First-principles data

Task: estimate the HSE06 on r2SCAN+rVV10 geometries result for wurtzite AlN doped with Zr (6.25% of cation sites), charge-compensated by cation vacancies (2.08% of cation sites) (no applied stress, one quasirandom Al₄₄Zr₃N₄₈ supercell, lowest-energy route found for polarity inversion of 48 f.u., path unconstrained) (remark: not checked against measurements).
Answer: ferroelectric switching energy barrier 76.9 meV per formula unit

Q: What does DFT (PBEsol) give for polar orthorhombic (Pca21) HfO2 with Gd on 6.25% of the cation sites, Ti on 3.12% of the cation sites and compensating vacancies on 1.56% of the O sites (stress-free, one quasi-random Hf29Gd2TiO63 cell, lowest unconstrained path found for polarization reversal in 32 formula units) (remark: not checked against measurements)?
A: The ferroelectric switching energy barrier is 30.6 meV per formula unit.

Task: estimate the r2SCAN+rVV10 result for HfO₂ (polar orthorhombic, Pca2_1) with Zr on 75% of cation sites, dopants filling adjacent cation planes in turn, the planes perpendicular to the orthorhombic c axis of the polar phase (zero stress, Zr₂₄Hf₈O₆₄ supercell, homogeneous polarization switching via the tetragonal phase) (remark: not checked against measurements).
Answer: ferroelectric switching energy barrier 51.1 meV per formula unit, reaction energy of polarization switching, E_final − E_initial, without dopant rearrangement 0.0 meV per formula unit and spontaneous polarization P_s (half the switched charge along c) 53.7 μC/cm2

Q: What does DFT (PBEsol) give for Y,Ti-codoped polar orthorhombic (Pca2_1) Hf₀.₅Zr₀.₅O₂ with Y on 6.25% and Ti on 3.12% of the cation sites and compensating vacancies on 1.56% of the O sites (all stresses relaxed to zero, one SQS model Zr₁₅Hf₁₄Y₂TiO₆₃, homogeneous (not domain-wall) switching with polar and spacer layers swapped) (remark: not checked against measurements)?
A: The ferroelectric switching energy barrier is 32.3 meV per formula unit, the reaction energy of polarization switching, E_final − E_initial, without dopant rearrangement is 8.8 meV per formula unit and the spontaneous polarization P_s (half the switched charge along c) is 48.8 μC/cm2.

Task: estimate the DFT-LDA result for wurtzite-structure Al₀.₇₅Sc₀.₂₅N with 16.7% of its cation sites occupied by La ((0001) layer under equibiaxial strain of -3%, one Al₂₈Sc₁₂La₈N₄₈ special quasi-random cell, domain-wall-free polarity inversion through the h-BN-like layered structure) (remark: not checked against measurements).
Answer: ferroelectric switching energy barrier 403.1 meV per formula unit, reaction energy of polarization switching, E_final − E_initial, without dopant rearrangement -4.7 meV per formula unit and spontaneous polarization P_s (half the switched charge along c) 121.2 μC/cm2

Task: estimate the DFT (PBEsol) result for wurtzite-structure AlN with 16.7% of its cation sites occupied by B ((0001) layer under equibiaxial strain of +3%, one Al₄₀B₈N₄₈ special quasi-random cell, domain-wall-free polarity inversion through the h-BN-like layered structure) (remark: not checked against measurements).
Answer: ferroelectric switching energy barrier 240.5 meV per formula unit and reaction energy of polarization switching, E_final − E_initial, without dopant rearrangement 1.1 meV per formula unit

Q: What does DFT-LDA give for polar orthorhombic (Pca21) ZrO₂ with Sc on 6.25% of the cation sites and compensating vacancies on 1.56% of the O sites ((111) thin film, +1% epitaxial strain, one Zr₃₀Sc₂O₆₃ SQS supercell, lowest unconstrained path found for ferroelectric switching of 32 f.u.) (remark: not checked against measurements)?
A: The ferroelectric switching energy barrier is 22.5 meV per formula unit.

Q: What does DFT (PBEsol) give for wurtzite-structure AlN with 8.33% of its cation sites occupied by Gd ((0001) layer under equibiaxial strain of -2%, one Al₄₄Gd₄N₄₈ special quasi-random cell, domain-wall-free polarity inversion through the h-BN-like layered structure) (remark: not checked against measurements)?
A: The ferroelectric switching energy barrier is 541.1 meV per formula unit and the reaction energy of polarization switching, E_final − E_initial, without dopant rearrangement is 0.7 meV per formula unit.

Q: What does DFT (PBEsol) give for Ce-doped polar orthorhombic HfO₂ (Pca2₁) with Ce on 6.25% of cation sites (-2% biaxially strained (001) film, disorder represented by a single Hf₃₀Ce₂O₆₄ SQS, concerted polarization flip along the tetragonal pathway) (remark: not checked against measurements)?
A: The ferroelectric switching energy barrier is 66.5 meV per formula unit, the reaction energy of polarization switching, E_final − E_initial, without dopant rearrangement is 2.9 meV per formula unit and the spontaneous polarization P_s (half the switched charge along c) is 57.4 μC/cm2.

Task: estimate the r2SCAN+rVV10 result for polar orthorhombic (Pca21) HfO2 with Yb on 6.25% of the cation sites and compensating vacancies on 1.56% of the O sites (stress-free, one quasi-random Hf30Yb2O63 cell, uniform polarization reversal with the polar and spacer layers swapping roles) (remark: not checked against measurements; another path to the same state is lower).
Answer: ferroelectric switching energy barrier 99.4 meV per formula unit

Q: What does HSE06 on r2SCAN+rVV10 geometries give for Ge-doped polar orthorhombic (Pca2_1) Hf₀.₅Zr₀.₅O₂ with Ge on 3.12% of the cation sites and uncompensated vacancies on 1.56% of the O sites (zero external stress, single Zr₁₆Hf₁₅GeO₆₃ SQS cell, concerted ferroelectric switching via tetragonal geometry) (remark: not checked against measurements)?
A: The ferroelectric switching energy barrier is 44.3 meV per formula unit.

Q: What does DFT (PBEsol) give for wurtzite-structure ZnO with 16.7% of its cation sites occupied by Mg ((0001) layer under equibiaxial strain of -3%, one Zn₄₀Mg₈O₄₈ special quasi-random cell, domain-wall-free polarity inversion through the h-BN-like layered structure) (remark: not checked against measurements)?
A: The ferroelectric switching energy barrier is 346.3 meV per formula unit and the reaction energy of polarization switching, E_final − E_initial, without dopant rearrangement is -0.1 meV per formula unit.